First-principles data

Q: What does DD-RSH-CAM give for H on P's site in zinc-blende AlP (F-43m)?
A: The d_NN(H–Al) at q = 0 is 1.68 angstrom, the displacement of H from the lattice site in charge state 0 is 1.36 angstrom, the d_NN(H–Al) at q = -1 is 1.78 angstrom and the displacement of H from the lattice site in charge state -1 is 1.27 angstrom.